DFT results

Ta single atom on free-standing 1L 1T-PtSe2 with one V_Pt, adsorbed from below | r2SCAN+rVV10 (remark: this method missed its lab check; the atom pulls one of the sheet's from its place) | height relative to the layer mid-plane (negative below) 0.09 angstrom
one Fe atom on substrate-free monolayer 1H-MoS2 with a Mo-centred vacancy including three of its first-shell S atoms (cut from the top face), landing site when arriving from above | r2SCAN+rVV10 (remark: this method missed its lab check) | height relative to the layer mid-plane (negative below) -0.18 angstrom
single K atom on free-standing monolayer 1H-MoSe2 with one Se of the top layer substituted by O, at the first-order saddle point of the penetration path | r2SCAN+rVV10 | height relative to the layer mid-plane (negative below) -0.47 angstrom | Bader partial charge of potassium 0.65 e | Hirshfeld moment on K 0.03 μB | net spin moment 1 μB | shortest K-O distance 2.31 angstrom | shortest K-Mo distance 2.42 angstrom
single Ag atom on suspended h-BN monolayer containing one Stone-Wales (5-7-7-5) defect, adsorbed from below | r2SCAN+rVV10 (remark: this method missed its lab check; the atom heals the defect) | height relative to the layer mid-plane (negative below) -2.74 angstrom
one Ru atom on suspended single-layer h-BN with a 21.8° tilt GB made of 5-7 rings, N-N bonded, adsorbed from below | r2SCAN+rVV10 (remark: this method missed its lab check) | height relative to the layer mid-plane (negative below) -2.00 angstrom
Al/GaS monolayer with one upper-face S monovacancy (one Al atom, no substrate), at its most stable site | r2SCAN+rVV10 (remark: a lower state that displaces an atom of the sheet isn't counted) | height relative to the layer mid-plane (negative below) 0.42 angstrom | Bader partial charge of aluminum 1.75 e | Hirshfeld moment on Al 0.18 μB | net spin moment 1 μB | shortest Al-Ga distance 2.39 angstrom | shortest Al-S distance 2.40 angstrom
one Xe atom on free-standing monolayer h-BN with a ten-atom hole (two fused rings) whose 8 rim atoms each carry one H, the relaxed defect's two sides differ, and one is called the upper, in its physisorption well on the way out below | r2SCAN+rVV10 | height above the sheet's mid-plane -2.47 Å | lateral distance from the defect center 0.29 angstrom | AIM atomic charge q(Xe) 0.01 e | distance d(Xe–H) from the guest Xe to the sheet's closest H 3.26 angstrom | distance d(Xe–B) from the guest Xe to the sheet's closest B 4.07 angstrom | maximal single-atom displacement in the host sheet 0.51 angstrom
one Cu atom on free-standing monolayer 1H-MoSe2 with one Se vacancy in the upper face, where it lands from below | r2SCAN+rVV10 (remark: this method missed its lab check) | height relative to the layer mid-plane (negative below) -2.76 angstrom
isolated W atom on defective free-standing ML 1H-TaS2 (one V_S, upper S sublayer), adsorbed from below | rev-vdW-DF2 (remark: the same calculation in r2SCAN+rVV10 missed its lab check) | height relative to the layer mid-plane (negative below) -1.99 angstrom
isolated Sb atom on defective free-standing ML 1H-WS2 (one V_S, upper S sublayer), at the first-order saddle point of the penetration path | r2SCAN+rVV10 | height relative to the layer mid-plane (negative below) -0.86 angstrom | Bader partial charge of antimony 0.34 e | Hirshfeld moment on Sb 0.03 μB | net spin moment 1 μB | shortest Sb-S distance 2.29 angstrom | shortest Sb-W distance 2.57 angstrom